DFT results

rev-vdW-DF2 gives Ti3Ru5 (#187) (lattice fixed to that of Mo3Ru5) a DOS within ~0.2 eV of EF of 1.145 states/eV per atom.